{"formula": "SrI2", "sg": "R-3m", "case": "sheet, 2 layers", "xc": "rVV10", "average electron effective mass [m_e]": 0.58}
{"formula": "BaPbZr2O6", "sg": "Imm2", "xc": "LDA", "average electron effective mass [m_e]": 0.62}
{"formula": "tetragonal ordered Si0.75Ge0.25S2", "sg": "I-42m, tetragonal", "xc": "rev-vdW-DF2", "average electron effective mass [m_e]": 0.49}
{"formula": "monoclinic ordered Cs1.5K0.5AgSb0.5As0.5", "sg": "Pm, monoclinic", "xc": "PBEsol", "remark": "doubtful", "average electron effective mass [m_e]": 0.46}